Within r²SCAN+rVV10, CuSnSbSe3 (P2_1/m) is found to have an electron density of states mass of 0.95 m_e, an effective density of conduction states at 300 K of 2.3e+19 per cm³, a distance to the next conduction band of 0.00 eV, a hole mass of 0.31 m_e, a hole density of states mass of 1.2 m_e and an effective density of valence states at 300 K of 3.2e+19 per cm³.

Within r²SCAN, zincospiroffite (Zn2Te3O8) is found to have an electron density of states mass of 5.8 m_e, an effective density of conduction states at 300 K of 3.5e+20 per cm³, a distance to the next conduction band of 0.00 eV, a hole mass of 5.4 m_e, a hole density of states mass of 13 m_e and an effective density of valence states at 300 K of 1.1e+21 per cm³.

Within r²SCAN, type-II clathrate Ge (Fd-3m) is found to have an electron density of states mass of 0.48 m_e, an effective density of conduction states at 300 K of 8.4e+18 per cm³, a distance to the next conduction band of 0.80 eV, a hole mass of 0.49 m_e, a hole density of states mass of 1.6 m_e and an effective density of valence states at 300 K of 5.1e+19 per cm³. In the lab, Ge (diamond, Fd-3m) shows a hole mass of 0.34 m_e (300 K, density-of-states).

Within r²SCAN+rVV10, C3H7N2NaO5 (P2_12_12_1) is found to have an electron density of states mass of 7.6 m_e, an effective density of conduction states at 300 K of 5.3e+20 per cm³, a distance to the next conduction band of 0.00 eV, a hole mass of 3.7 m_e, a hole density of states mass of 6.0 m_e and an effective density of valence states at 300 K of 3.7e+20 per cm³.

Within r²SCAN+U, ZnCoFe4O8 (F-43m) is found to have an electron density of states mass of 1.5 m_e, an effective density of conduction states at 300 K of 4.4e+19 per cm³, a distance to the next conduction band of its spin of 0.00 eV, a distance to the conduction bottom of the other spin of 1.99 eV, a hole mass of 2.1 m_e and a hole density of states mass of 5.9 m_e.

Within r²SCAN, Cu2MgSi4O12 (P-1) is found to have an electron density of states mass of 4.8 m_e, an effective density of conduction states at 300 K of 2.7e+20 per cm³, a distance to the next conduction band of 0.22 eV, a hole mass of 13 m_e, a hole density of states mass of 15 m_e and an effective density of valence states at 300 K of 1.4e+21 per cm³.

BaCaS2 (R-3m) was studied in r²SCAN+rVV10, where its electron density of states mass equals 1.1 m_e, its effective density of conduction states at 300 K equals 2.8e+19 per cm³, its distance to the next conduction band equals 3.03 eV, its hole mass equals 0.90 m_e, its hole density of states mass equals 0.90 m_e and its effective density of valence states at 300 K equals 2.1e+19 per cm³.

Within r²SCAN+rVV10, Sr2SbH (P4/nmm) is found to have an electron density of states mass of 0.85 m_e, an effective density of conduction states at 300 K of 2e+19 per cm³, a distance to the next conduction band of 0.00 eV, a hole mass of 0.69 m_e, a hole density of states mass of 2.1 m_e and an effective density of valence states at 300 K of 7.4e+19 per cm³.

NaNp2Cl8 (P-1) was studied in r²SCAN+rVV10, where its electron density of states mass equals 5.9 m_e, its effective density of conduction states at 300 K equals 3.6e+20 per cm³, its distance to the next conduction band of its spin equals 0.96 eV, its distance to the conduction bottom of the other spin equals 1.87 eV, its hole density of states mass equals 16 m_e and its effective density of valence states at 300 K equals 1.6e+21 per cm³.

Within r²SCAN, Li2Tl2MgF6 (R-3m) is found to have an electron density of states mass of 1.5 m_e, an effective density of conduction states at 300 K of 4.8e+19 per cm³, a distance to the next conduction band of 0.89 eV, a hole mass of 2.8 m_e, a hole density of states mass of 12 m_e and an effective density of valence states at 300 K of 1e+21 per cm³.

Within r²SCAN+U, CaNiSiO4·H2O (Cc) is found to have an electron density of states mass of 16 m_e, an effective density of conduction states at 300 K of 1.5e+21 per cm³, a distance to the next conduction band of its spin of 0.00 eV, a distance to the conduction bottom of the other spin of 0.63 eV, a hole mass of 7.2 m_e and a hole density of states mass of 7.6 m_e.

Within r²SCAN, alpha-Mg2V2O7 (P2_1/c) is found to have an electron density of states mass of 20 m_e, an effective density of conduction states at 300 K of 2.2e+21 per cm³, a distance to the next conduction band of 0.00 eV, a hole mass of 6.6 m_e, a hole density of states mass of 7.8 m_e and an effective density of valence states at 300 K of 5.5e+20 per cm³.

Within r²SCAN, Li4ZnN3H3 (Imm2) is found to have an electron density of states mass of 0.40 m_e, an effective density of conduction states at 300 K of 6.3e+18 per cm³, a distance to the next conduction band of 2.21 eV, a hole mass of 0.79 m_e, a hole density of states mass of 1.2 m_e and an effective density of valence states at 300 K of 3.4e+19 per cm³.

Within r²SCAN+U, Ruddlesden-Popper K3Ni2F7 is found to have an electron density of states mass of 8.2 m_e, an effective density of conduction states at 300 K of 5.9e+20 per cm³, a distance to the next conduction band of its spin of 0.00 eV, a hole mass of 43 m_e, a hole density of states mass of 38 m_e and an effective density of valence states at 300 K of 5.9e+21 per cm³.

Within r²SCAN, Gd2Ag2SeS3 (Cm) is found to have an electron density of states mass of 0.44 m_e, an effective density of conduction states at 300 K of 7.4e+18 per cm³, a distance to the next conduction band of its spin of 0.27 eV, a hole mass of 0.69 m_e, a hole density of states mass of 0.67 m_e and an effective density of valence states at 300 K of 1.4e+19 per cm³.

Within r²SCAN+rVV10, RbKAsH (Cm) is found to have an electron density of states mass of 0.31 m_e, an effective density of conduction states at 300 K of 4.2e+18 per cm³, a distance to the next conduction band of 1.94 eV, a hole mass of 3.4 m_e, a hole density of states mass of 14 m_e and an effective density of valence states at 300 K of 1.3e+21 per cm³.